DFT results

r2SCAN meta-GGA gives Sc2Be5C4 in P63/mmc a V/N of 8.8 A^3/atom.
r2SCAN+rVV10 gives Cu15Ga2Sb3 in P3 (NSP calculation) a V/N of 16.1 A^3/atom.
r2SCAN meta-GGA gives Y7Ge in Pnma a V/N of 31.7 A^3/atom.
r2SCAN+U predicts that V6(PO4)4(OH)3F in P1 has a V/N of 10.9 A^3/atom.
r2SCAN meta-GGA predicts that Cu5RuO4 in P2/m has a V/N of 11.5 A^3/atom.
r2SCAN+rVV10 predicts that Bi2GeS5 in P21/c has a V/N of 26.5 A^3/atom.
r2SCAN meta-GGA predicts that TmFePd6 in P4/mmm has a V/N of 15.5 A^3/atom.
r2SCAN meta-GGA gives WFe2Co9Ga4 in P4/mmm a V/N of 11.9 A^3/atom.